GGA-PBE predicts that ZnNaAgSnSe4 [C2, monoclinic] (at 2 GPa) has a harmonic mean of the directional hole effective masses of 0.671 m_e. GGA-PBE gives BST 50/50 [Pm, monoclinic] (under uniaxial strain of +1.5% in the [010] direction) (remark: doubtful: the cells may differ in a second way, such as a distortion that only some of them made, so their differences needn't come from the stated change) a harmonic mean of the directional hole effective masses of 1.157 m_e. GGA-PBE predicts that K2PtC2 [P-3m1, trigonal] (remark: doubtful) has a harmonic mean of the directional hole effective masses of 0.490 m_e. WC predicts that Sr2ZrPbO6 [P4/mmm, tetragonal] (remark: doubtful) has a harmonic mean of the directional hole effective masses of 1.226 m_e. r²SCAN predicts that β-Si3N4 [P63/m] (+3.6% uniaxial strain along [1-100], other dimensions held) has a harmonic mean of the directional hole effective masses of 1.091 m_e, a strain energy per atom of 17.96 meV atom⁻¹ and a uniaxial stress (tension positive) of 15.35 GPa. GFN1-xTB (tight binding) gives a 2D form of ordered W0.5Mo0.5Se2 a harmonic mean of the directional hole effective masses of 0.956 m_e. GGA-PBEsol gives W3MoTe8 [P-6m2] (-2.4% uniaxial strain along [11-20]) a harmonic mean of the directional hole effective masses of 0.519 m_e. GGA-PBE predicts that Cs2PtGe2 [P-3m1, trigonal] (remark: doubtful: the gap is so narrow that the bands may be inverted) has a harmonic mean of the directional hole effective masses of 0.317 m_e. GGA-PBEsol gives La4Zr3O12 [R-3, rhombohedral] ([11-20]–[0001] shear strain: +1.5%) a harmonic mean of the directional hole effective masses of 1.099 m_e, a strain energy per atom of 0.737 meV atom⁻¹ and a shear stress of 1.178 GPa. r²SCAN gives Mg4As2O9 [P-3, trigonal] (remark: doubtful) a harmonic mean of the directional hole effective masses of 2.445 m_e. GGA-PBEsol predicts that Mg3Cd3S5Se [P3m1, trigonal] has a harmonic mean of the directional hole effective masses of 0.511 m_e. GGA-PBE gives Sr2HfTiO6 [P4/mmm, tetragonal] (at 10 GPa) (remark: doubtful) a harmonic mean of the directional hole effective masses of 1.233 m_e. GFN1-xTB (tight binding) gives SnSi6Ge7 [R3, rhombohedral] a harmonic mean of the directional hole effective masses of 0.180 m_e, a G_VRH of 37.15 GPa, a VRH-averaged elastic modulus E of 95.89 GPa, an elastic tensor component C11 of 130.8 GPa and an elastic tensor component C12 of 51.98 GPa. rev-vdW-DF2 gives Ca3SnI8 [P3m1] a harmonic mean of the directional hole effective masses of 2.334 m_e. GGA-PBEsol predicts that Cd3S2Se [Cm, monoclinic] has a harmonic mean of the directional hole effective masses of 0.273 m_e. LAK predicts that BeGeF4 [Pnma, orthorhombic] (remark: doubtful) has a harmonic mean of the directional hole effective masses of 4.363 m_e. RPBE predicts that ScIn2AlO6 [R3, rhombohedral] (remark: doubtful) has a harmonic mean of the directional hole effective masses of 2.625 m_e. DFT-LDA gives CdS [P63mc] (on the lattice of CdSe) a harmonic mean of the directional hole effective masses of 0.251 m_e. In experiments on unstrained CdS (wurtzite, P63mc), the hole mass is 0.8 m_e. r²SCAN predicts that ScPb2NbO6 [Pmm2] (remark: doubtful) has a harmonic mean of the directional hole effective masses of 0.629 m_e. GGA-PBE gives MgSc2SnO6 [Imm2, orthorhombic] a harmonic mean of the directional hole effective masses of 1.260 m_e. r²SCAN predicts that SnSiO4 [P2] (+3% uniaxial strain along [100]) has a harmonic mean of the directional hole effective masses of 5.633 m_e. rVV10 gives ordered Sn0.5Ge0.5S [Pmn21, orthorhombic] a harmonic mean of the directional hole effective masses of 0.378 m_e, a G_VRH of 18.47 GPa, a VRH-averaged elastic modulus E of 46.30 GPa and a Poisson's ratio (Voigt–Reuss–Hill average) of 0.254. r2SCAN+rVV10 predicts that AuAsP2S7 [C2] has a harmonic mean of the directional hole effective masses of 0.790 m_e. RPBE predicts that ordered Ge1.5Si1.5N4 [R3, rhombohedral] ([0001]–[11-20] shear strain: +4.5%) (remark: doubtful) has a harmonic mean of the directional hole effective masses of 1.289 m_e.